Computed values

crystal & symmetry & theory & cell volume per atom [A^3/atom] \\
\hline
W$_2$Si & I4/mcm, #140 & r2SCAN-L & 14.5 \\
KRhSe2 & R3m & GGA-PBEsol & 22.4 \\